Calculations on Ni5B2 (Cmmm) (spins ferromagnetic) with SCAN (remark: doubtful: it includes the strain energy of another functional's geometry) yield a heat of formation of -0.10 eV/atom.